DFT results

With r2SCAN, we obtain for a Zn atom (neighbours O at 1.96, 1.98, 2.06, 2.16 and 2.27 Å; nearest metal Ga at 2.95 Å; 2.64 Å from the defect) at interstitial H (charge +1; as a hydroxyl; nearest metals Ga at 2.3 Å, Zn at 2.6 Å, In at 2.8 Å, In at 2.9 Å and In at 3.0 Å) in amorphous InGaZnO4 (remark: such values missed their lab check; a learned potential made the glass; includes a lasting rearrangement of the glass) a nuclear quadrupole coupling constant C_Q of ⁶⁷Zn of -19.7 MHz and a η (EFG) of 0.74.
Calculations on gaseous Co(SiH3)(CO) (name: carbonyl(silyl)cobalt) with ωB97X-D3(BJ) yield a Co–Si separation of 2.394 Å, a Co–C separation of 1.866 Å and a carbon–cobalt–silicon angle of 179 degrees.
Calculations on NH2* → NH* + H* on Rh(111) precovered with 7.9 × 10¹⁴ NH cm⁻² (1.01 nm² cell) with harmonic transition-state theory on RPBE//rev-vdW-DF2 (remark: the barrier may be too high, as the path starts above the reactants' lowest state) yield a log10 of the site-normalized backward rate constant in s⁻¹ at unit coverages, 300 °C of 6.7.
With PBE0-D3(BJ), we obtain for the gas-phase reaction ReCp(C2H4)(CO)2 → ReCp(CO)2 + C2H4 a R(Re-C_LG) in the reactant, LG = leaving group of 2.214 Å, a total Wiberg-Mayer bond order to the dissociating ligand of 1.08, a q_Bader(LG), reactant (LG = leaving group) of -0.22 e and a bond snapping energy (electronic, unrelaxed fragments) of 313 kJ mol⁻¹.
Calculations on the reaction Al(C2H5)(EtCp)* → Al(C2H5)* + (EtCp)* on Al-terminated RuAl(100) with rev-vdW-DF2 (remark: this method puts whole depositions too far uphill) yield a reaction energy with each species adsorbed separately of 0.29 eV.
With r²SCAN + T-matrix and Boltzmann transport, we obtain for a Sn_Al center in aluminium arsenide (AlAs) (charge +1, no free-carrier scattering, 1e20 defects/cm³) (remark: this method missed its lab check on dopants that give free carriers; the defect's scattering is probably a little low) an average defect scattering rate of 0.5 THz phonons from the force-constant difference alone of 0.00090 ns⁻¹, an average defect scattering rate of 1 THz phonons from the force-constant difference alone of 0.026 ns⁻¹, an average defect scattering rate of 1.5 THz phonons from the force-constant difference alone of 0.19 ns⁻¹, an average defect scattering rate of 2 THz phonons from the force-constant difference alone of 0.93 ns⁻¹, an average defect scattering rate of 3 THz phonons from the force-constant difference alone of 17 ns⁻¹ and an average defect scattering rate of 4 THz phonons from the force-constant difference alone of 7.1 ns⁻¹.
Calculations on a Si vacancy near the interface of SiO2 on 4H-SiC(11-20) (5.3 Å into the 4H-SiC from interface 2, at a site bonded to 4 C) with TASK (remark: one site in one model; the defect moves or rebonds away from this site; the same calculation in HSE06 missed its lab check) yield a Fermi level above the 4H-SiC VBM at which charge states +2 and +1 have equal formation energy of 1.06 eV, a Fermi level above the 4H-SiC VBM at which charge states +1 and 0 have equal formation energy of 1.61 eV and a Fermi level above the 4H-SiC VBM at which charge states 0 and -1 have equal formation energy of 1.00 eV.
With PBEsol, we obtain for pseudomorphic W on Nb(100) (remark: the same calculation in r2SCAN+rVV10 missed its lab check on wetting) an energy cost per film atom of growing monolayer 1 from strain-free bulk metal (negative when wetting is favoured) of 0.88 eV, a ΔE per atom for adding monolayer 2 from unstrained bulk metal of 0.09 eV, a ΔE per atom for adding monolayer 3 from unstrained bulk metal of 0.19 eV, a change in surface energy on adding the first monolayer, relative to the bulk metal of 1.32 J/m^2, a mean adatom binding energy in the first ML, gas-phase atom reference (positive = bound) of 8.26 eV and an energy of the substrate-capped first monolayer relative to the uncapped overlayer, per film atom of -0.87 eV.
With HSE06 on r²SCAN geometries, we obtain for a Ga atom (bonded to 4 O; 2.60 Å from the defect) at an O vacancy (charge +2; the missing O was bonded to 3 Ga; nearest metals Ga at 2.4 Å, Ga at 2.5 Å, Ga at 2.6 Å, Ga at 3.5 Å and Ga at 3.5 Å) in Ga2O3 with an amorphous structure (remark: such values missed their lab check; a learned potential made the glass; includes a lasting rearrangement of the glass) a NQCC C_Q for Ga-71 of 15.6 MHz.
Calculations on the OH⁻ + SbO fragmentation channel in DEA to gaseous SbO(OH) with PBE0-D3(BJ)//ωB97X-D3(BJ) (remark: not checked against measurements) yield a minimum energy thermochemically required for the reaction at 0 K of 2.01 eV.
With ωB97M-V//ωB97X-D3(BJ), we obtain for removal of one neutral bromine atom from IrBr(CO)⁺ in vacuum to leave Ir(CO)⁺ (remark: not checked against measurements) a ΔE_diss(0 K) of 2.26 eV.
With r²SCAN+rVV10, we obtain for an m-HfO2 (111) slab in vacuum (P21/c, 3 cation layers) (with 4 H2O taken up on each face per 49 Å² cell) (remark: not checked against measurements) a surface stress along the 7.26 Å cell edge (tensile positive) of 1.21 N/m, a surface stress perpendicular to the 7.26 Å cell edge (tensile positive) of -0.59 N/m and a surface shear stress magnitude along the 7.26 Å cell vector of 0.36 N/m.
Calculations on the OH⁺ + Sc + 2e⁻ fragmentation channel of gas-phase Sc(OH) under electron ionization with B2GP-PLYP-D3(BJ)//ωB97X-D3(BJ) (remark: not checked against measurements) yield a minimum energy thermochemically required for the reaction at 0 K of 17.83 eV.
Calculations on the dissociation of adsorbed H2 to 2 adsorbed H atoms on the Si termination of PtSi(011) (cell with b < a < c) with r²SCAN+rVV10//rev-vdW-DF2 (remark: not checked against measurements) yield a reaction energy with each species adsorbed separately of -1.59 eV.
With harmonic transition-state theory on rev-vdW-DF2, we obtain for the reaction CH2C* → CHC* + H* on Al/Sc-terminated Al3Sc(111) (remark: this method missed its lab check on barriers) a log10 k_fwd (s⁻¹) at 200 °C of 3.8, a log10 k_fwd (s⁻¹) at 300 °C of 5.5, a log10 k_fwd (s⁻¹) at 400 °C of 6.6 and a log10 of the site-normalized backward rate constant in s⁻¹ at unit coverages, 300 °C of 6.5.
Calculations on an H atom (neighbours Zn at 1.73 Å (which has 4 O), Zn at 1.92 Å (4 O); nearest O at 2.49 and 2.51 Å) with the most spin in its sphere at interstitial H (charge 0; as H on metal; nearest metals Zn at 1.7 Å, Zn at 1.9 Å, Zn at 2.9 Å, Zn at 3.0 Å and Ga at 3.1 Å) in amorphous gallium-zinc oxide (1:2 Ga:Zn) with HSE06 on r²SCAN geometries (remark: a learned potential made the glass; this form is never the stable one in HSE06) yield an atomic s spin population ρs in the PAW sphere of 0.214 electrons.